vanadium nickel nitride V3NiN [Pm-3m, cubic] by BEEF-vdW => bulk modulus 224 GPa
intermetallic Ti5Pt [C2/m, monoclinic] by r²SCAN => bulk modulus 138 GPa
strontium calcium yttrium oxide SrCaY4O8 [F-43m, cubic] by MACE-MPA-0 (machine-learned potential) => bulk modulus 107 GPa
intermetallic Hf5Fe4Al [P4/mmm, tetragonal] by LDA => bulk modulus 174 GPa
Pd2Au2Sn [P3m1] by MACE-MPA-0 (machine-learned potential) => bulk modulus 104 GPa
magnesium indium germanide Mg4In4Ge [Cm, monoclinic] by PET-OMAD-S (machine-learned potential) => bulk modulus 42 GPa
intermetallic MnNi2Al3 [P4/mmm, tetragonal] by PET-OMat-S (machine-learned potential) => bulk modulus 154 GPa
cesium silver cadmium selenide CsAgCdSe2 [I-4m2, tetragonal] by BLYP => bulk modulus 19 GPa